Calculated properties

* Rb2KTmF6 (No. 12): r²SCAN hole effective mass mh* at 12° from [001] 12 m_e, effective mass of holes at 12° to the bc-plane normal 17 m_e, hole effective mass along b 31 m_e
* Tl2LaMnBr8 (No. 2): r2SCAN+U+rVV10 total magnetic moment per atom 0.3 μB per atom